Simulation summary

Q: What does DFT (r2SCAN) give for an O atom (bonded to 1 In, 1 Ga and 1 Zn; to 2 In, 1 Ga and 1 Zn without the defect; 3.29 Å from the defect) at an O vacancy holding two H (charge 0; as two H on metals; the missing O was bonded to 2 In and 2 Zn; nearest metals Zn at 1.8 Å, Zn at 2.0 Å, In at 2.2 Å, Ga at 3.4 Å and Ga at 3.5 Å) in a-InGaZnO₄ (cooling rate 270 K/ps) (remark: such values missed their lab check; a learned potential made the glass; includes a lasting rearrangement of the glass)?
A: The ¹⁷O C_Q is 4.44 MHz and the EFG asymmetry parameter η is 0.38.